Computed values

* ZnTe in F-43m: HSE06 calculated bandgap 1.74 eV; vs lab value: band gap 2.25 eV (cubic, 300 K)